DFT results

Calculations on CaF2-type NiSi₂(111) surface (thickness t = 6.2 Å) with PBE yield a N(E) within ~0.2 eV of EF of 0.427 states/eV per atom.

With r²SCAN+D3(BJ), we obtain for 1T-TaS2 (space group P-3m1) a N(E) within ~0.2 eV of EF of 0.500 states/eV per atom and an average Fermi velocity of 5.370 10⁵ m/s.

Calculations on rhombohedral Be₂Co₄GaGe(11-20) surface (space group R-3m, No. 166) (thickness t = 9.6 Å) with PBE yield a N(E) within ~0.2 eV of EF of 0.642 states/eV per atom.

Calculations on a 2D form of monoclinic InSbTe₃ (space group C2/m, No. 12) (1 ML) with PBE+D3(BJ) (remark: doubtful) yield a N(E) within ~0.2 eV of EF of 0.069 states/eV per atom.

With r2SCAN, we obtain for trigonal PtSeTe(11-20) surface (space group P3m1, No. 156) (thickness t = 9.8 Å) a N(E) within ~0.2 eV of EF of 0.332 states/eV per atom.

With BLYP, we obtain for hexagonal Rh₃W (space group P6₃/mmc, No. 194) a N(E) within ~0.2 eV of EF of 0.776 states/eV per atom.

Calculations on tetragonal CoFeNi(100) surface (space group I4mm, No. 107) (thickness t = 4.9 Å) with PBEsol yield a N(E) within ~0.2 eV of EF of 1.228 states/eV per atom, a spin polarization near the Fermi level of -70.09 % and a max. atomic spin moment ms of 2.809 μB.

Calculations on tetragonal AlCu(110) surface (space group P4/mmm, No. 123) (thickness t = 10.3 Å) with RPBE+D3 yield a N(E) within ~0.2 eV of EF of 0.374 states/eV per atom.

Calculations on VSSe (space group P63mc) with MS2 yield a N(E) within ~0.2 eV of EF of 0.755 states/eV per atom.

Calculations on a (110) slab of Si₂W (roughly 11 Å in thickness, outermost W sites occupied by Mo) with PBE yield a N(E) within ~0.2 eV of EF of 0.412 states/eV per atom.

Calculations on a (11-20) slab of B₂V (roughly 8 Å in thickness, outermost V sites occupied by Ta) with WC yield a N(E) within ~0.2 eV of EF of 0.257 states/eV per atom.

With PBEsol, we obtain for tetragonal Cu₃Ni₂(110) surface (space group I4/mmm, No. 139) (thickness t = 3.5 Å) a N(E) within ~0.2 eV of EF of 1.218 states/eV per atom, a spin polarization near the Fermi level of -65.06 % and a max. atomic spin moment ms of 0.456 μB.